First-principles data

formula	space group	case	functional	result
BaHgF4	P4/mmm	-	HSE06	V/N 17.0 Å³/atom
zinc silicon nitride	R3m	shear strain of +2.25% between the [11̄00] and [0001] directions	MACE-MPA-0 (machine-learned potential)	E_strained − E_unstrained 1.160 meV per atom; shear component of the stress tensor 1.508 GPa